Calculated properties

* Li₂Sr₂Ca₂Ge₂Te₄Se₃ (space group R3̄m, rhombohedral): r2SCAN+rVV10 (remark: without LO-TO splitting) highest phonon wavenumber at q = 0 (without LO–TO splitting) 335 cm⁻¹
* Ca6BiS2ClF10 (space group I4mm): r2SCAN+rVV10 V/N 15.9 A^3/atom